Calculated properties

Crystal	Symmetry	Functional	Heat of formation [eV per atom]
Ga2InPSb2	Cm, monoclinic	PBEsol	-0.14
MgY2Ag	P4/mmm	HSE06	-0.24
PS3Tl	Immm, orthorhombic	PBEsol	-0.34
Al4Sn	I4/m, tetragonal	mBEEF	0.12